First-principles data

P substituting for As (site 7 of 7) in SbAs7 in Pm (1 in 28) was studied in LDA, where its density of states within about 0.4 eV of the Fermi level equals 0.165 states/eV per atom.

Within PET-OMat-S (machine-learned potential), orthorhombic WVC(100) surface in No. 31 (7.4 Å thick) is found to have a surface energy of 3.33 J/m².

MgGeTi2O6 in R3 was studied in LDA, where its formation energy equals -2.83 eV per atom.

Within MACE-MPA-0 (machine-learned potential), a neutral Ni-on-Al antisite in RhNiAl2 in P4/mmm (32-atom cell, from the pure elements) is found to have a formation energy of 1.29 eV.

A Cl_Te center in cubic ordered Mg0.75Zn0.25Te in No. 215 (1/16 substitution) was studied in PBEsol (remark: doubtful), where its net spin moment of the cell equals 0.247 μB and its largest spin moment on one atom equals 0.034 μB.

Within PBEsol, the (10-10) surface of Pt2Al3 in P-3m1 (10.9 Å film) is found to have a density of states within about 0.2 eV of the Fermi level of 0.290 states/eV per atom.

Within r2SCAN+D3(BJ), an ultrathin sheet of hexagonal gallium telluride (1L nanosheet) (remark: doubtful: it includes the strain energy of another functional's geometry) is found to have a formation energy of -0.37 eV per atom.

Within r²SCAN, orthorhombic CoFe3B2(110) surface in No. 42 (8.8 Å thick) is found to have a magnetic moment of 1.35 μB per atom.